Simulation summary

Mg4Se3O5 (R3) by r²SCAN (remark: doubtful: the cell and its end members may not have kept one structure) -> energy of mixing from MgO2 and MgSe2 in the Pa-3 structure 123.4 meV/atom